## orthorhombic ReSi<sub>4</sub>V (131) surface (space group Cmmm)
r²SCAN results
specific surface energy: 2.32 J/m²

## tetragonal B<sub>6</sub>HLa (space group P4/mmm)
r²SCAN results
cell volume per atom: 9.3 Å³ per atom

## monoclinic Ca<sub>8</sub>Cu<sub>7</sub>F<sub>32</sub>Pb (space group P2)
r²SCAN+U results
remark: the magnetic order is undecided
largest local moment: 0.80 μB
magnetic polarization J: 0.09 T
energy of the lowest non-ferromagnetic order relative to the ferromagnetic state: 0.0 meV per magnetic atom

## Pd5Tl3 (space group Pmma)
r²SCAN results
elastic shear modulus: 31 GPa
Young's modulus E: 85 GPa

## monoclinic Ge<sub>2</sub>RuSc<sub>2</sub> (space group C2/m)
r²SCAN results
magnetic moment: 0.00 μB/atom

## monoclinic Nd<sub>2</sub>O<sub>9</sub>Ti<sub>3</sub> (100) surface (space group Cm)
r²SCAN results
specific surface energy: 1.25 J/m²

## triclinic Ni<sub>6</sub>Pt<sub>5</sub> (space group P1), V<sub>Ni</sub><sup>×</sup> defect
r²SCAN results
vacancy-induced change in total magnetic moment: -0.85 μB

## rhombohedral ordered Ge<sub>0.125</sub>Si<sub>0.875</sub> (space group R-3m)
r²SCAN results
ρ: 2.73 g/cm3
formation energy ΔE<sub>cp</sub> relative to the most competing phases: 5 meV per atom
energy of cohesion: 4.56 eV/atom

## orthorhombic HO<sub>2</sub>Tl (space group Pnma)
r²SCAN+rVV10 results
enthalpy of formation: -0.93 eV/atom

## orthorhombic Au<sub>4</sub>Pd<sub>5</sub>Sn (space group Cmmm)
r²SCAN results
ρ: 14.57 g/cm3
formation energy ΔE<sub>cp</sub> relative to the most competing phases: 10 meV per atom
energy of cohesion: 3.98 eV/atom
DOS at the Fermi level: 0.28 per eV per atom

## orthorhombic Al<sub>2</sub>CuLiS<sub>4</sub> (space group Pmn2<sub>1</sub>)
HSE06 results
computed E<sub>g</sub>^dir: 3.49 eV

## tetragonal Ir<sub>2</sub>ZnZr (111) surface (space group P4/mmm)
r²SCAN results
specific surface energy: 1.93 J/m²

## tetragonal Be<sub>8</sub>Ge<sub>7</sub>P<sub>16</sub>Pb (103) surface (space group P-4)
r²SCAN results
remark: may be polar
specific surface energy: 1.13 J/m²

## Sc2Ni2In (space group I41/amd)
r²SCAN results
ρ: 6.15 g/cm3
formation energy ΔE<sub>cp</sub> relative to the most competing phases: 17 meV per atom
energy of cohesion: 4.48 eV/atom
DOS at the Fermi level: 0.57 per eV per atom

## orthorhombic Ni<sub>2</sub>Si<sub>3</sub>Ti<sub>3</sub> (010) surface (space group Cmcm), spin-unpolarized
r²SCAN results
specific surface energy: 2.01 J/m²

## Mg3CdO4 (space group I4/mmm)
r²SCAN results
magnetic moment: 0.00 μB/atom